Computed values

With HSE06, we obtain for B1 InN (on the lattice of ScN) a computed lowest direct band-gap energy E_dir of 3.246 eV. Measurements on unstrained InN (P63mc) find a band gap of 0.68 eV (300 K, direct).